hexagonal W2TaN3 in P-6m2, #187 was studied in r2SCAN, where its density of states within about 0.4 eV of the Fermi level equals 0.435 states/eV per atom.

Within MS2, trigonal Zr2HfCN2 in P3m1, #156 is found to have a density of states within about 0.4 eV of the Fermi level of 0.290 states/eV per atom.

Within PBEsol, Cr3NiSb4 in P-3m1 is found to have a density of states within about 0.4 eV of the Fermi level of 0.690 states/eV per atom, a spin polarisation near the Fermi level of -0.44 % and a largest spin moment on one atom of 2.724 μB.

Within PBE+D3(BJ), a Mo-for-Nb substitution in hexagonal NbVSe4 in P-6m2, #187 (1 out of 4) is found to have a density of states within about 0.4 eV of the Fermi level of 0.544 states/eV per atom, a spin polarisation near the Fermi level of -17.01 %, a net spin moment of the cell of 3.561 μB and a largest spin moment on one atom of 0.827 μB.